| crystal | symmetry | functional | remark | onset of direct absorption at 1 per μm [eV] | theoretical onset above band gap [eV] | onset of direct absorption at 10 per μm [eV] | direct absorption at 589 nm [per μm] | efficiency of an ideal solar cell 0.5 μm thick by direct absorption [%] |
|---|---|---|---|---|---|---|---|---|
| Tl2Pd3(P2O7)2 | Imma | r2SCAN shifted to the HSE06 gap | - | 3.67 | 0.28 | 4.10 | 0.00 | 0.9 |
| Cs$_{3}$Pm$_{2}$TbSe$_{6}$ | No. 12 | r2SCAN+rVV10 shifted to the HSE06 gap | 4f levels left out | 3.17 | 0.62 | 3.28 | 0.00 | 2.4 |
| tetragonal YAcO2S | #99 | r2SCAN shifted to the HSE06 gap | - | 4.60 | 0.16 | 5.04 | 0.00 | 0.0 |
| SrLaCrO$_{4}$ | No. 107 | r2SCAN+U shifted to the HSE06 gap | - | 4.47 | 0.77 | 5.30 | 0.00 | 0.0 |